DFT results

Crystal & Space group & Method & Shear modulus [GPa] & E [GPa] \\
\hline
orthorhombic Cu$_6$BiSe$_6$ & Pnma & r²SCAN & 24 & 65 \\